Simulation summary

crystal & symmetry & system & method & remark & result \\
\hline
Al(110) + 17.8 H/nm² (adsorbed on the bare surface) & - & surface area of 0.90 nm² per cell & r2SCAN+rVV10 & a rebuilt layer, which a real surface needn't reach; this method missed its lab check on level shifts & work function 4.02 eV; ΔΦ relative to the unmodified surface -0.16 eV \\
Mo(110) + 3.6 Cl/nm² (adsorbed on the bare surface) & - & surface area of 0.84 nm² per cell & rev-vdW-DF2//r2SCAN+rVV10 & r2SCAN+rVV10 missed its lab check on level shifts & work function 4.67 eV; ΔΦ relative to the unmodified surface -0.11 eV \\
CH3C adlayer on the Al/Ni-terminated NiAl(110) surface & - & in-plane cell area 0.94 nm² & rev-vdW-DF2 & - & surface work function at 4.3 adsorbates/nm² 4.14 eV; average QTAIM (Bader) charge per adsorbate at 4.3 nm⁻² -1.18 e; surface work function at 5.3 adsorbates/nm² 4.05 eV; average QTAIM (Bader) charge per adsorbate at 5.3 nm⁻² -1.13 e; surface work function at 6.4 adsorbates/nm² 3.95 eV; average QTAIM (Bader) charge per adsorbate at 6.4 nm⁻² -1.10 e \\
an adlayer of CH3C on Al-terminated Al3Ta(110) & - & 1.4 nm² cell & rev-vdW-DF2 & the surface itself rearranges & surface work function at 7.2 adsorbates/nm² 3.69 eV; surface work function at 12.9 adsorbates/nm² 3.36 eV; average QTAIM (Bader) charge per adsorbate at 12.9 nm⁻² -1.76 e \\
ethylcyclopentadienyl adlayer on the mixed Ni/Si-terminated NiSi(111) surface & - & in-plane cell area 1.54 nm² & rev-vdW-DF2 & - & surface work function at 2.6 adsorbates/nm² 3.70 eV; average QTAIM (Bader) charge per adsorbate at 2.6 nm⁻² -1.76 e; surface work function at 3.2 adsorbates/nm² 3.73 eV; average QTAIM (Bader) charge per adsorbate at 3.2 nm⁻² -1.31 e \\
copper (Cu) & Fm-3m, No. 225 & free-standing 0.62 nm thick (111) film, 3 atomic layers thick, top surface covered by an ordered fluorine overlayer at 9 atoms nm⁻² & RPBE on rescaled r2SCAN geometries & this method missed its lab check on elements' work functions & average work function of the top and bottom surfaces 5.57 eV \\
CO-covered Rh(211) & - & in-plane cell area 1.07 nm² & rev-vdW-DF2 & - & surface work function at 14.1 adsorbates/nm² 7.07 eV; average QTAIM (Bader) charge per adsorbate at 14.1 nm⁻² -0.17 e; surface work function at 15.0 adsorbates/nm² 6.84 eV; average QTAIM (Bader) charge per adsorbate at 15.0 nm⁻² -0.16 e \\
one Sb atom on free-standing pristine monolayer 1H-TaS2 & - & where it lands, in a periodic sheet of 48 atoms & rev-vdW-DF2 & - & work function on the adatom side of the sheet 5.31 eV \\